Within PBEsol on HSE06 geometries, the arsenic-vacancy pair (As_Si–V_O) in α-quartz SiO2 (charge 0, spin 1/2, about C1 symmetry, nucleus: O with 2 Si at 1.62 Å, 1.62 Å from the atom with the most spin, the higher in isotropic coupling's size of 2 such) is found to have an isotropic hyperfine interaction with the oxygen-17 nucleus of -59.2 MHz, a ¹⁷O anisotropic hfi parameter (A∥ − a)/2 of -10.9 MHz, a ¹⁷O quadrupole coupling constant of -4.68 MHz and a spin-up minus spin-down electron count in the atom's Voronoi cell of 0.071 electrons.
Within DFT-HSE06, ruthenium in an interstitial position (Ru_i) in m-HfO2 (charge +1, spin 1/2, about Ci symmetry, nucleus: O with 1 Ru at 2.06 Å and 3 Hf at 2.10 to 2.20 Å, 2.06 Å from the atom with the most spin, mean of 2 alike) is found to have an isotropic hyperfine interaction with the oxygen-17 nucleus of -2.25 MHz, a ¹⁷O anisotropic hfi parameter (A∥ − a)/2 of -2.70 MHz, a ¹⁷O quadrupole coupling constant of -3.13 MHz, a quadrupole asymmetry parameter of 0.55, a spin-up minus spin-down electron count in the atom's Voronoi cell of 0.011 electrons and a site-projected net spin of p character (PAW sphere) of 0.004 electrons.